Simulation summary

[PBEsol] InNOZn(100) slab in Pca2_1, no. 29, 8.8 Å film: electron affinity = 4.94 eV
[r²SCAN+D3(BJ)] Pt3S3Se5V in Cm, no. 8, 2D form, 2 layers (remark: doubtful): electron affinity = 5.23 eV
[rVV10] ordered W0.6Mo0.4SSe in Cm, no. 8, 2D form, 1 layer (remark: doubtful): electron affinity = 3.97 eV
[r2SCAN] Cl6In2Zr(001) slab in C2/m, no. 12, 17.2 Å film: electron affinity = 4.15 eV
[HISS] Br4CaLi2(010) slab in C2/m, no. 12, 8.5 Å film: electron affinity = 2.11 eV
[PBEsol] ordered InP0.5Sb0.5(100) slab in C2, no. 5, 17.5 Å film: electron affinity = 4.19 eV
[LDA] GeInO3(10-10) slab in P-31m, no. 162, 18.5 Å film: electron affinity = 4.71 eV
[optPBE-vdW] Al3As2P(100) slab in C2, no. 5, 11.9 Å film: electron affinity = 4.45 eV
[HSE06] O2SnZn(010) slab in Pm, no. 6, 11.9 Å film: electron affinity = 2.86 eV
[HSE06] LaBiO3 in Pnma, (100) surface, 6.5 Å film: electron affinity = 2.49 eV
[r²SCAN+SOC] MgN2Ta(101) slab in I4_1/amd, no. 141, 3.8 Å film: electron affinity = 3.02 eV
[SG4] InSbSe, sheet (remark: doubtful): electron affinity = 3.79 eV
[r2SCAN] Sb2O3 in Pccn, (001) surface, 8.1 Å film: electron affinity = 3.42 eV
[HSE12s] ordered Sr0.5Ca1.5Ge(010) slab in Pmc2_1, no. 26, 9.0 Å film: electron affinity = 2.13 eV
[HSE06] HOSY(010) slab in P2_1/m, no. 11, 5.8 Å film: electron affinity = 1.79 eV
[r2SCAN] Ag2Ca3F8(100) slab in P2/m, no. 10, 20.0 Å film: electron affinity = 3.38 eV
[rev-vdW-DF2] ordered Hg0.4Zn0.6Se0.8Te0.2(010) slab in R3m, no. 160, 6.3 Å film: electron affinity = 4.44 eV
[PBEsol+D3] AsBiIn2(110) slab in I-42d, no. 122, 4.6 Å film: electron affinity = 3.65 eV
[HSE06] BiAlO3, (100) film, about 8 Å thick (on the ordered crystal's own axes): electron affinity = 2.65 eV
[HSE06] AsBe2PSr(100) slab in I4mm, no. 107, 5.6 Å film (remark: doubtful: the cells may differ in a second way, such as a distortion that only some of them made, so their differences needn't come from the stated change): electron affinity = 3.80 eV
[r2SCAN] Ag2AlBSe4(100) slab in I-4, no. 82, 5.8 Å film: electron affinity = 4.34 eV
[SG4] HgPF6Br, sheet (remark: doubtful): electron affinity = 7.29 eV
[HSE06] RbZnP in P63/mmc, (11-20) surface, 6.1 Å film: electron affinity = 2.31 eV
[HSEsol] BiCuF2S(100) slab in Cmcm, no. 63, 5.8 Å film: electron affinity = 3.73 eV